(Zn, Zr) co-doped layered hexagonal AlN with 16.7% Zn and 16.7% Zr on the cation sites, layers held flat (on a wurtzite-phase (0001) template at 0% epitaxial strain, single quasirandom Al32Zn8Zr8N48 supercell) was studied in r2SCAN+rVV10, where its ECN of N equals 3.4 and its mean bond distance of N to its bonded neighbours equals 1.879 Å.